DFT results

1. the reaction CO2* → CO* + O* on Ru(0001): r²SCAN+rVV10//rev-vdW-DF2 (remark: the same calculation in rev-vdW-DF2 missed its lab check) ETS − EIS, with the adsorbed reactant as initial state 0.40 eV, apparent activation barrier, referenced to the gas-phase reactant -0.34 eV
2. cleavage of hydrogen from surface-bound COOH, with CO2 and H both staying adsorbed, on C54-TiSi2(111) terminated by silicon: optB88-vdW//rev-vdW-DF2 (remark: the same calculation in rev-vdW-DF2 missed its lab check) ETS − EIS, with the adsorbed reactant as initial state 0.84 eV
3. Mo(CH3)F5* → MoF5* + CH3* on Mo(321): RPBE//rev-vdW-DF2 (remark: further bonds break past the saddle) ETS − EIS, with the adsorbed reactant as initial state 0.00 eV
4. PF2O(ads) → PF2(ads) + O(ads) on the Rh(111) surface: optB88-vdW//rev-vdW-DF2 (remark: the same calculation in rev-vdW-DF2 missed its lab check) ETS − EIS, with the adsorbed reactant as initial state 1.49 eV